compound & space group & system & theory & remark & result \\
\hline
Ge3SiC4 & P-6m2 & - & r2SCAN+rVV10 & - & lattice parameter a 3.183 angstrom; lattice constant c 13.77 angstrom; ρ 4.041 g cm⁻³; mean NN distance 1.838 angstrom \\
HfPdTiZr & P4mm & - & MS2 & - & density of states N(E) averaged over approximately E$_{F}$ ± 0.2 eV 0.930 states/eV per atom; Fermi velocity averaged over the Fermi surface 2.955 10⁵ m/s \\
CSiSn & P$\bar{3}$m1 & - & HSE06 hybrid DFT & - & E$_{f}$ 0.63 eV atom⁻¹ \\
CdS$_{3}$TeZn$_{3}$ & P3m1 & -0.75% uniaxial strain along [1-100] & HSE06 hybrid DFT & - & average transverse strain 0.222 % \\
GeRh$_{3}$Sc$_{2}$ & R$\bar{3}$m & - & HSE06 hybrid DFT & - & density of states N(E) averaged over approximately E$_{F}$ ± 0.2 eV 0.515 states/eV per atom \\
CrB-type YGe & Cmcm & - & MACE-MPA-0 (machine-learned potential) & - & E$_{f}$ -0.91 eV atom⁻¹ \\
MoTa$_{7}$ & Cmmm & -0.8% biaxial strain in the (010) plane & r2SCAN meta-GGA & - & density of states N(E) averaged over approximately E$_{F}$ ± 0.2 eV 1.139 states/eV per atom; strain energy per atom 2.043 meV atom⁻¹; ⟨σ$_{∥}$⟩ (tension positive) -2.285 GPa \\
Ca$_{2}$CdP$_{2}$ & P3m1 & - & SCAN & - & E$_{f}$ -1.03 eV atom⁻¹ \\
Cs$_{2}$F$_{5}$Ga & P4/mmm & - & HSE06 hybrid DFT & - & V/N 22.2 Å³ per atom \\
Al$_{3}$CoIrNiZr$_{3}$ & P$\bar{6}$ & - & TPSS & - & E$_{f}$ -0.71 eV atom⁻¹ \\
CrCo2Ni2 & C2/m & - & PET-OMat-S (machine-learned potential) & - & V/N 10.8 Å³ per atom \\
AuNTi$_{3}$ & Pm$\bar{3}$m & +1% biaxial strain in the (001) plane & r2SCAN meta-GGA & - & lowest Γ-point phonon frequency excluding acoustic modes (imaginary reported as negative) 129.7 cm^-1 \\
CrF$_{6}$Y & R$\bar{3}$ & -1.5% biaxial strain in the (0001) plane & PBEsol+DMFT & - & highest long-lived on-site d-electron moment in the paramagnetic (PM) phase 2.931 Bohr magnetons; largest instantaneous d-shell moment m$_{inst}$ 3.014 Bohr magnetons \\
L12 Co$_{3}$V & - & - & r2SCAN+rVV10 & - & density of states N(E) averaged over approximately E$_{F}$ ± 0.4 eV 0.783 states/eV per atom \\
ordered Ga$_{0.5}$Al$_{0.5}$N & P$\bar{4}$m2 & +1.6% biaxial strain in the (001) plane, other dimensions held & HLE16 & - & computed minimum direct energy gap 3.268 eV \\
defect chalcopyrite Al$_{2}$CdTe$_{4}$ & - & - & N12 & - & V/N 32.1 Å³ per atom \\
AsGaHgTe & Cm & - & mBEEF & - & density of states N(E) averaged over approximately E$_{F}$ ± 0.4 eV 0.087 states/eV per atom \\
Al4Se3SCl4 & P3m1 & - & rVV10 & - & CBM effective mass 0.25 m₀ \\
InAsS4 & I-4 & - & HLE17 & - & CBM effective mass 1.30 m₀ \\
CdMg$_{5}$S$_{5}$Se & P3m1 & - & DFT-LDA & - & CBM effective mass 0.23 m₀ \\
Co$_{3}$PtSr$_{2}$ & R$\bar{3}$m & - & r2SCAN meta-GGA & - & lowest Γ-point phonon frequency excluding acoustic modes (imaginary reported as negative) 68.94 cm^-1 \\
NbS$_{4}$Y & P2/c & - & r2SCAN meta-GGA & without LO-TO splitting & highest Γ-point phonon frequency 429 cm^-1 \\
Br$_{6}$Rb$_{3}$Y & R$\bar{3}$ & - & DFT-LDA & - & E$_{f}$ -2.25 eV atom⁻¹ \\
AlMo$_{2}$Rh & Pmm2 & - & vdW-DF2 & - & density of states N(E) averaged over approximately E$_{F}$ ± 0.2 eV 0.649 states/eV per atom; Fermi velocity averaged over the Fermi surface 3.527 10⁵ m/s \\